Calculated properties

The point defect V<sub>Ga</sub><sup>×</sup> in Al3 Ga1 P4 (Pmm2) (under -0.75% of biaxial strain in the (100) plane ({110} on the underlying cubic axes), 32-atom cell) was studied in PBEsol (remark: doubtful: the moment doesn't fit the electron count, so bands are partly filled on this k-mesh), where its optical reflectance for 589 nm light equals 22.95 %, its RI at 589 nm equals 2.834, its imaginary part of the refractive index at 589 nm equals 0.114, its RI at 193 nm equals 1.211 and its imaginary part of the refractive index at 193 nm equals 2.638.

A 2D form of Mo1 S2 Se2 Ta1 (Pmc2<sub>1</sub>) (2 layers) was studied in r2SCAN+rVV10, where its energy of cleavage equals 0.4 J m-2.

Within HISS, the Ge4 Hf2 Ti3 (010) surface (P2<sub>1</sub>/c) (10.3 Å film) is found to have an electronic density of states near the Fermi level (within about 0.2 eV) of 0.461 states/eV per atom.

Br1 F3 Pd1 Rb2 (Amm2) was studied in PBEsol, where its compression modulus equals 18 GPa.

Ba1 Cu4 P2 (R-3m) was studied in PET-MAD-S 1.6 (machine-learned potential), where its volume per atom equals 17 Å^3/atom.

the Al1 Ca1 Pt2 Sc1 (100) surface (I-4m2) (12.5 Å film) was studied in r²SCAN, where its average distance from each atom to its closest neighbor equals 2.657 Å, its film thickness measured between the outermost atomic centers equals 10.72 Å and its shortest interatomic distance d<sub>min</sub> equals 2.456 Å.

Mo1 O6 Ra2 Y1 (Fm-3m) was studied in PET-MAD-S 1.6 (machine-learned potential), where its lowest optical-branch frequency at the BZ center (negative for an imaginary mode) equals 94.22 cm^-1.

Within r²SCAN, Ag1 Al3 Cu1 (P-3m1) is found to have a volume per atom of 16 Å^3/atom.

N substituting for C (next to 1 Si and 3 Ti) in WTiSi3C5 (P3m1) (1 in 20) was studied in GAM (remark: doubtful: the cells may differ in a second way, such as a distortion that only some of them made, so their differences needn't come from the stated change), where its energy of substitution equals -2.4 eV.

the Au4 Sc1 V1 (110) surface (P4/mmm) (9.7 Å film) was studied in r²SCAN, where its electronic density of states near the Fermi level (within about 0.2 eV) equals 0.511 states/eV per atom and its largest single-site spin moment (m<sub>max</sub>) equals 2.437 Bohr magnetons.

Within MACE-MPA-0 (machine-learned potential), Mo4 V5 (I4/mmm) is found to have a compression modulus of 246 GPa.

Within HSE12s, the (010) surface of VMo3 (Immm) (6.5 Å film) (remark: doubtful: it includes the strain energy of another functional's geometry) is found to have a γ<sub>surf</sub> of 3.5 J m-2.

Within HSE06, Cd1 Ge1 Hg1 P4 Si1 (I-4) is found to have a calculated VBM–CBM gap of 1.8 eV.

Cr2 W3 (P4/mmm) was studied in HSE06 (remark: doubtful: it includes the strain energy of another functional's geometry), where its E<sub>form</sub> equals 0.4 eV atom⁻¹.

Within PBE0, Sb substituting for S (site 4 of 5) in 15R-ZnS (R3m) (6.67% Sb) (remark: doubtful: a missing or small moment may come from starting with too little spin, or none) is found to have a calculated width of the largest electronic gap close to E<sub>F</sub> of 2.211 eV, a calculated HOMO-LUMO gap of 0.000 eV, a net magnetic moment of the simulation cell (spin only) of 0.000 Bohr magnetons and a largest single-site spin moment (m<sub>max</sub>) of 0.000 Bohr magnetons. Experimentally, undoped ZnS (β (cubic)) has a band gap of 3.6 eV (direct).

As2 Bi1 K4 Mg4 Sb1 (I4mm) was studied in LDA, where its E<sub>form</sub> equals -0.6 eV atom⁻¹.

Ag1 Au2 Pd9 (P4/mmm) was studied in PET-OMAD-S (machine-learned potential), where its shear modulus (VRH average) equals 41.28 GPa, its E<sub>Hill</sub> equals 114.5 GPa, its elastic stiffness c11 equals 196.4 GPa, its elastic stiffness c12 equals 152.9 GPa, its elastic stiffness c13 equals 153.7 GPa and its elastic stiffness c33 equals 196.2 GPa.

The point defect V<sub>Si</sub><sup>×</sup> in Cu1 Ir1 Rh1 Si1 (F-43m) (32-atom cell, from the pure elements) was studied in r²SCAN, where its defect formation enthalpy ΔH<sub>f</sub> equals 3.9 eV.

Within HSE06, the point defect Pb<sub>Mg</sub> in Ge1 Mg2 Si1 Sr2 (P4mm) (1 in 8) is found to have an energy of substitution of 1.4 eV.

The point defect F<sub>O</sub> (next to 3 Bi) in Bi4 Mg1 O8 (P-1) (1 in 16) was studied in r²SCAN, where its net magnetic moment of the simulation cell (spin only) equals 1 Bohr magnetons and its largest single-site spin moment (m<sub>max</sub>) equals 0.191 Bohr magnetons.

Within PBEsol, Al1 Ba4 Ga1 Ir2 (Pm) is found to have an electronic density of states near the Fermi level (within about 0.4 eV) of 0.927 states/eV per atom and an alloy formation enthalpy from the R3m parent compounds Ba<sub>2</sub>IrAl and Ba<sub>2</sub>IrGa of -0.785 meV atom⁻¹.

Ag1 Cu1 H1 P1 S4 (P1) was studied in r²SCAN (remark: doubtful), where its m<sub>h</sub>* (harmonic average over directions) equals 1.311 m_0.

Ta2PtCoCu2Al2 (P-4m2) was studied in PBEsol, where its volume per atom equals 14 Å^3/atom.

the Fe3 Mn1 (110) surface (P4/mmm) (5.9 Å film) was studied in PBEsol (remark: doubtful), where its vacuum work function equals 5.0 eV.